Calculated properties

cubic Y2O3, Sb replacing Y, 6-coordinate Y site, mean Y–O bond length 2.28 Å, spin-only moments 0 μB (charge +2) and 1 μB (charge +1) by r2SCAN (remark: one charge is never the lowest (negative U); the host also self-traps holes; such values missed their lab check) → full width at half maximum of the emission band at 0 K for hole capture at charge +1 0.67 eV
Ge (P6_3/mmc, no. 194), hexagonal-diamond structure, in tension along [0001], other stresses relaxed by RPBE (remark: not checked against measurements) → ε_eng at peak tensile stress 16.4 %
gaseous SiMe3(nBu), name: butyltrimethylsilane by G0W0@ωB97X-D3(BJ)//ωB97X-D3(BJ) → EB of occupied level 13 (numbered from the HOMO, degenerate levels grouped) 15.6 eV, EB of occupied level 14 (numbered from the HOMO, degenerate levels grouped) 16.1 eV, EB of occupied level 15 (numbered from the HOMO, degenerate levels grouped) 19.2 eV
a 3-layer stack of α-In2Se3 (fourfold side down) in AbBcA BcCaB CaAbC stacking, sites lettered from the bottom, anions in capitals by optB86b-vdW (remark: not checked against measurements; rough, as the gap is nearly or fully closed; sensitive to the choice of valence shells) → interlayer binding energy per van der Waals gap 21.03 meV Å⁻²
baddeleyite (ZrO2), complex of La replacing Zr and an interstitial H atom, charge -1, spin 1/2, about C1 symmetry, nucleus: O with 4 Zr at 2.14 to 2.26 Å, 2.19 Å from the atom with the most spin by PBEsol on HSE06 geometries (remark: this charge is never the stable one) → ¹⁷O hyperfine coupling (Axx + Ayy + Azz)/3 0.97 MHz, anisotropic ¹⁷O hyperfine coupling constant b (A∥ = a + 2b) -5.70 MHz, e²qQ/h for ¹⁷O -0.63 MHz, ∫(ρ↑ − ρ↓) dV over the atom's Voronoi cell 0.069 electrons
Al2SbAs (P-4m2), Re on Al's site, an ordered alloy by DD-RSH-CAM → nearest-neighbour Re–As distance, charge state -1 2.43 Å, off-center displacement of Re (charge state -1) 0.18 Å
β-Ga2O3 (C2/m, no. 12), complex of Be replacing Ga and Zr replacing Ga, ground-state configuration in each charge state by r2SCAN (remark: not checked against measurements) → lowest principal value of the force dipole tensor at defect charge q = 0 (positive when it dilates the crystal) -2.4 eV, second-largest principal component of the elastic dipole tensor for charge state 0 (positive if the defect expands the lattice) -0.4 eV, largest principal value of the elastic dipole tensor in charge state 0 (positive for lattice expansion) 0.1 eV
HfZrO4 (Pc), Ga on Hf's site next to Y on Zr's site, polar orthorhombic phase, Hf and Zr in alternate (001) planes, charge -1, spin 1/2, about C1 symmetry, nucleus: O with 1 Hf at 2.04 Å, 1 Ga at 2.06 Å and 1 Zr at 2.19 Å, 2.58 Å from the atom with the most spin by HSE06 (remark: this charge is never the stable one) → p-projected spin magnetization within the atom's PAW sphere 0.062 electrons
splitting of surface-bound CH3CH2I into surface-bound C2H5 and I on the molybdenum (110) surface already carrying 2.3 ethylcyclopentadienyl ligands per square nanometer, periodic surface cell of 1.75 square nanometres by RPBE//rev-vdW-DF2 (remark: the barrier may be too high, as the path starts above the reactants' lowest state; the barrier may be too low, as DFT didn't follow the whole path) → reverse reaction barrier with respect to separately adsorbed products 1.62 eV
AlSb, Cu replacing Al by r2SCAN+rVV10 (remark: this charge state isn't settled) → Q_Bader(Cu), q = 0 0.04 e
short-circuited W(110)/Pca2_1-ZrO2(001)/W(110) heterostructure, 8 cation planes thick, bcc W strained to fit the film, abrupt single-domain model, polarization counted from cubic fluorite, with 1/2 H added for each outermost cation at its top interface, at the bottom electrode by r2SCAN+rVV10 (remark: this method missed its lab check; includes any change in the interface's bonding) → ΔΦB for electrons (P away from electrode − P toward electrode) -0.35 eV, λ_eff of the electrode/film interface -0.027 Å
polar Pca2₁ ZrO2 containing Pr on 12.5% of cation sites together with compensating O-site vacancies on 3.12% of O sites, no applied stress, one SQS realization with cell contents Zr28Pr4O62 by r2SCAN+rVV10 (remark: the polar phase is strongly distorted) → effective CN of Pr 7.3, d_mean(Pr), bond length 2.401 Å, effective CN of Zr 6.5, d_mean(Zr), bond length 2.145 Å, effective CN of O 3.3, d_mean(O), bond length 2.161 Å
atomic nitrogen occupying a subsurface interstice of silicon/titanium-terminated Ti5Si3(0001), least strongly bound atom of the N adlayer (4.2 nm⁻², 2 per cell), lowest-energy site at a depth of 2.15 to 4.3 Å, other adatoms remaining on the surface by rev-vdW-DF2 (remark: this method missed its lab check on pure metals; reference state: metastable, as a structure with one of the layer's atoms under the surface lies lower) → energy with respect to surface-adsorbed N -3.32 eV
amorphous oxide of Ga and Zn in the atomic ratio 2:1, O atom (neighbours Ga at 1.87 Å (which has 3 O), Ga at 1.88 Å (5 O), Ga at 1.98 Å (5 O); 3.06 Å from the defect) at an O vacancy (charge 0; the missing O was bonded to 3 Ga; nearest metals Ga at 1.4 Å, Ga at 1.6 Å, Ga at 2.0 Å, Zn at 3.4 Å and Ga at 3.5 Å) by HSE06 on r2SCAN geometries (remark: such values missed their lab check; a learned potential made the glass) → ¹⁷O NMR quadrupolar coupling parameter C_Q 5.09 MHz, EFG asymmetry parameter η 0.56
amorphous Zn2SiO4 network, reaction Zn-O + H2 → Zn-H + H-O of one molecule with one Zn-O bond, for one 1.87 Å Zn–O linkage taken as typical, its attacked Zn having 4 bonds to O and its outgoing O having 1 to Si and 2 to Zn, at 111° and 127° to the linkage by r2SCAN+rVV10 (remark: a learned potential made the glass; reducing the cations instead may be far more favourable) → computed Eg(Γ) at the transition state 2.69 eV, computed zone-centre energy gap of the cell at the product geometry 2.68 eV
a Ga vacancy near the interface of Si3N4 on the polar faces of Al0.25Ga0.75N, 3.2 Å into the Al0.25Ga0.75N from interface 1, the metal face, (0001), of Al0.25Ga0.75N against Si3N4, at a site bonded to 4 N, Fermi level at the VBM of Al0.25Ga0.75N, against α-Ga by r2SCAN (remark: one site in one model; the defect moves or rebonds away from this site; includes a wider rearrangement of the stack; not checked against measurements) → formation energy for a defect charge of +2 6.76 eV